Si(111), with one H on each top Si atom, etch step (*Si)GeCl3 + Cl2(g) → *SiCl + GeCl4(g) (Cl2 breaking the last Ge-Si back bond), 1.15 nm² cell / r²SCAN+rVV10 / zero-point correction to the adsorption energy before reaction: 0.01 eV / ZPE(separated products) − ZPE(separated reactants): 0.03 eV
hexafluorobutadiene adsorbed on α-cristobalite SiO2(101) with 4.9 Si-CH3 per nm², molecular adsorption, coverage 0.61 nm⁻² / r²SCAN+rVV10 (remark: at best metastable, as a reacted form is lower in r2SCAN+rVV10) / shortest nonbonded distance from F of the adsorbed species to H of the substrate surface: 2.57 Å
bare Mo(110), inhibitor layer of N,N-dimethylaniline (bound by PhNMe2 → C8H10N* + ½ H2), 1.54 nm² cell, 0.7 molecules per nm² / r²SCAN+rVV10 / electronic work function (eWF): 3.81 eV
extra H atom at an interstitial site near the amorphous Al<sub>2</sub>O<sub>3</sub>/amorphous SiO<sub>2</sub> interface, depth of 2.5 Å in amorphous Al<sub>2</sub>O<sub>3</sub> from interface 2, 1 O neighbor(s) in charge state +1, 2 Al neighbor(s) in charge state -1 / TASK (remark: one site in one model; a metastable level in HSE06; the same calculation in HSE06 missed its lab check) / (0/-1) charge transition level above the VBM of amorphous Al<sub>2</sub>O<sub>3</sub>: 1.00 eV
MoSi<sub>2</sub> in I4/mmm, #139, Ru diffusion by exchange with a vacancy, replacing molybdenum, with a molybdenum-site vacancy as its partner / r²SCAN (remark: not checked against measurements; may not be converged with the cell's size) / vacancy–solute binding energy, positive for attraction: 0.22 eV
amorphous form of In<sub>2</sub>O<sub>3</sub>, O atom (neighbours In at 2.07 Å (which has 5 O), In at 2.10 Å (5 O), In at 2.15 Å (7 O), In at 2.31 Å (5 O); 2.66 Å from the defect) at interstitial H (charge -1; as H on metal; nearest metals In at 1.9 Å, In at 2.0 Å, In at 2.8 Å, In at 2.8 Å and In at 3.1 Å) / HSE06 on r²SCAN geometries (remark: such values missed their lab check; a learned potential made the glass; usually not the lowest form at this charge; includes a lasting rearrangement of the glass) / oxygen-17 quadrupolar coupling C_Q: -2.50 MHz / electric-field-gradient (EFG) asymmetry η: 0.87
breaking of the Ga–N bond in the GaN model compound Ga(OH)<sub>2</sub>(H<sub>2</sub>O)-NHGa(OH)<sub>2</sub>(H<sub>2</sub>O) by the HO<sub>2</sub>⁻ ion (its O–O bond remaining unbroken) under aqueous conditions, 3 additional explicit water molecules, 1 M etchant, pathway in which the metal first binds the incoming group / ωB97M-V/SMD//B3LYP-D4 (remark: this method missed its lab check; includes the metal's uptake of water; the metal may hold too few waters; forms with a further bridge, which can be much lower, were left out) / Gibbs energy change ΔG for forming the prereaction complex from the separated reactants at 25 °C: -54.2 kJ/mol / first transition-state free energy with respect to infinitely separated reactants (gallium–oxygen bond formation and hydrogen transfer, 25 °C): -12.3 kJ/mol / ΔG of the intermediate vs. separated reactants (bond intact, new ligand other than H2O on the metal, 25 °C): -47.3 kJ/mol / relative free energy of TS2 at 25 °C (Ga-N cleavage, separated reactants taken as zero): 17.1 kJ/mol / ΔG(separated reactants → product complex) at 25 °C: -57.0 kJ/mol
gas-phase reaction RhCl(PF3)2 + NH3 → Rh(NH2)(PF3)2 + HCl / ωB97M-V//PBE0-D3(BJ) (remark: not checked against measurements) / reaction enthalpy at 298 K: 89.9 kJ/mol / reaction free energy at 298 K and 1 bar: 94 kJ/mol / reaction free energy at 500 K and 1 bar: 96 kJ/mol / reaction free energy at 700 K and 1 bar: 98 kJ/mol
the gas-phase reaction Sn(iPr)4 → Sn(iPr)3 + iPr / r²SCAN-D4//PBE0-D3(BJ) / DH_298 (bond dissociation enthalpy): 219.0 kJ/mol
aluminum silicate model compound Si(OH)<sub>3</sub>-OAl(OH)<sub>2</sub>(H<sub>2</sub>O) undergoing neutral Si–O hydrolysis in aqueous medium, pure water, 3 explicit water molecules added, via the associative pathway / ωB97M-V/SMD//B3LYP-D4 (remark: this method missed its lab check; includes the metal's uptake of water; the metal may hold too few waters; forms with a further bridge, which can be much lower, were left out) / electronic energy of the post-reaction complex with respect to the separated reactants: -49.9 kJ/mol
gas-phase dissociative electron attachment e⁻ + SbH2Et → SbHEt⁻ + H / CCSD(T)//ωB97X-D3(BJ) (remark: not checked against measurements) / thermodynamic energy threshold E<sub>thr</sub> at 0 K: 1.63 eV
the gas-phase oxidative addition IrCl3 + SiH4 → IrH(SiH3)Cl3 / ωB97X-D3(BJ) / Hirshfeld partial charge on the Ir atom of the first reactant: 0.28 e / Si–H bond length (reacting bond, second reactant): 1.48 Å / Mayer bond order of the reacting Si-H bond in the second reactant: 0.96 / q(Si) (Hirshfeld, second reactant): 0.29 e
amorphous In-Ga-Zn oxide (In:Ga:Zn = 1:3:6), O atom (neighbours Zn at 2.03 Å (which has 4 O), Zn at 2.03 Å (4 O), In at 2.15 Å (5 O), In at 2.15 Å (4 O); 3.0 Å from the defect) at an O vacancy (charge +1; the missing O was bonded to 3 In and 1 Zn; nearest metals In at 2.3 Å, Zn at 2.5 Å, In at 2.5 Å, In at 2.6 Å and In at 3.0 Å) / r²SCAN (remark: a learned potential made the glass; it may ionize in a larger cell; this form is never the stable one in HSE06) / s-orbital spin population in the atom's PAW sphere: 0.014 electrons / n<sub>p</sub>↑ − n<sub>p</sub>↓ within the atomic PAW sphere: 0.056 electrons
aqueous-phase ligand exchange [Co(C<sub>2</sub>O<sub>4</sub>)(H<sub>2</sub>O)<sub>4</sub>] + C<sub>2</sub>O<sub>4</sub>²⁻ → [Co(C<sub>2</sub>O<sub>4</sub>)<sub>2</sub>(H<sub>2</sub>O)<sub>2</sub>]²⁻ + 2 H<sub>2</sub>O, ligand, in any protonation state: oxalate / ωB97M-V/SMD//B3LYP-D4 with 12 explicit outer waters (remark: this method missed its lab check; the method's mean absolute error on like measurements is 1.8 log units) / log10 of the stability constant at 25 °C: 2.6 / standard-state reaction Gibbs free energy (25 °C): -14.9 kJ/mol
an O vacancy near the interface of orthorhombic Hf0.5Zr0.5O2(100) on amorphous SiO2, 1.8 Å into the orthorhombic Hf0.5Zr0.5O2 from interface 1, total charge 0, reaction: the O vacancy + H2 → 2 H on its cations / HISS + transition-state theory with a kT/h prefactor (remark: one path at one site in one model; an end point may not be fully relaxed; more than one step, with one saddle converged; not checked against measurements) / order of magnitude, log10(k/s⁻¹), of the forward rate with zero-point vibrational energy correction at 125 °C: 5.7 / order of magnitude, log10(k/s⁻¹), of the forward rate with zero-point vibrational energy correction at 400 °C: 8.9
HfAl in Cmcm, #63, Al on Hf's site paired with one Hf vacancy / r²SCAN + transition-state theory with r²SCAN vibrations (remark: this method missed its lab check on diffusion in compounds; its lowest form is Al vacancy plus 2 × Al on Hf's site; a lower path may exist) / log10 D<sub>d</sub> ∥ a (defect diffusivity in cm²/s, T = 300 °C): -19.6